{"formula": "theta-Al2O3", "case": "Mg–Hf defect pair (MgAl–HfAl), charge -1, spin 1/2, on the Al site with 6 O at a mean 1.93 Å and the Al site with 6 O at a mean 1.93 Å, about C1 symmetry, nucleus: Al with 6 O at 1.80 to 1.98 Å, 3.06 Å from the atom with the most spin", "xc": "DD-PBE0 on HSE06 geometries", "remark": "the isotropic part lacks core polarization", "a_iso(²⁷Al) [MHz]": 61.6, "b(²⁷Al) = (A∥ − A_iso)/2 [MHz]": 1.70}
{"formula": "wurtzite AlN", "sg": "P63mc", "case": "Hf on Al's site next to Ti on Al's site, charge +1, spin 1/2, about Cs symmetry, nucleus: Al with 4 N at 1.87 to 1.90 Å, 3.17 Å from the atom with the most spin, mean of 2 alike", "xc": "PBEsol on HSE06 geometries", "remark": "the isotropic part lacks core polarization", "a_iso(²⁷Al) [MHz]": 9.31, "b(²⁷Al) = (A∥ − A_iso)/2 [MHz]": 0.84}